Simulation summary

LiSc(CO3)2 in R-3 by HSE -> formation energy from the elements -2.19 eV/atom
Gd2NiPt in Fm-3m by r²SCAN -> formation energy from the elements -0.71 eV/atom
TiMo4B15 in R3m by GGA-PBE -> formation energy from the elements -0.38 eV/atom
high-temperature hexagonal CsCuCl3 in P63/mmc by r²SCAN -> formation energy from the elements -1.37 eV/atom
EuAuGe in P-6m2 by r²SCAN -> formation energy from the elements -0.79 eV/atom
K2LiBi in Cmcm by r²SCAN -> formation energy from the elements -0.56 eV/atom
Na2Ag2O3 in Pmma by r²SCAN -> formation energy from the elements -0.75 eV/atom
Mn2NiAuSb2 in P-4m2 by r²SCAN -> formation energy from the elements -0.30 eV/atom
(H3O)Cl·H2O in P21 by r2SCAN+rVV10 -> formation energy from the elements -1.00 eV/atom
Ba2HfMoO6 in P4/mmm by r2SCAN+U -> formation energy from the elements -3.19 eV/atom
Co5Ga3 in Cmmm by r²SCAN -> formation energy from the elements -0.14 eV/atom
NaCoPO4 in Aem2 by GGA-PBE -> formation energy from the elements -1.81 eV/atom
CrB2 in P63/mmc by r²SCAN -> formation energy from the elements 0.12 eV/atom; vs experiment: CrB2 (hexagonal, P6/mmm): formation enthalpy -30 kcal/mol
Na3AlTi2O6 in C2/m by r²SCAN -> formation energy from the elements -2.70 eV/atom
iron oxyfluoride in P1 by r2SCAN+U -> formation energy from the elements -2.09 eV/atom
NbNiGa in Cmcm by r²SCAN -> formation energy from the elements -0.42 eV/atom
CsLi3Zn2Se4 in P-3m1 by r²SCAN -> formation energy from the elements -1.18 eV/atom
post-spinel NaV2O4 by r2SCANh -> formation energy from the elements -2.64 eV/atom
Sc(CN2)Cl in Pmma by r²SCAN -> formation energy from the elements -1.24 eV/atom
LiRaBi in P63/mmc by r2SCAN+rVV10 -> formation energy from the elements -0.95 eV/atom
HfNb4Be2P in I4/mcm by r²SCAN -> formation energy from the elements -0.44 eV/atom
tetragonal bismuth oxychloride in P4/nmm by r²SCAN -> formation energy from the elements -1.42 eV/atom; vs experiment: formation enthalpy -366.9 kJ/mol (298.15 K)
V2GaN in P63/mmc by r²SCAN -> formation energy from the elements -0.86 eV/atom
RbAgSe2 in P4/mbm by HSEsol -> formation energy from the elements -0.50 eV/atom
PI3·H2O in Cm by optB86b-vdW -> formation energy from the elements -0.41 eV/atom
Mg3Zr4In13 in P4/m by r²SCAN -> formation energy from the elements -0.27 eV/atom
WMo2Re5 in Cmmm by GGA-PBE -> formation energy from the elements 0.14 eV/atom
Rb2WAs2 in Ibam by r²SCAN -> formation energy from the elements -0.40 eV/atom
Mn2Co in I4/mmm by GGA-PBE -> formation energy from the elements -0.01 eV/atom
Rb3Au2 in P4/mbm by r²SCAN -> formation energy from the elements -0.25 eV/atom
Mn5(NH3)2Se5 in Imm2 by r2SCAN+rVV10 -> formation energy from the elements -0.66 eV/atom
LuBiSe3 in P21/m by r2SCAN+rVV10 -> formation energy from the elements -1.25 eV/atom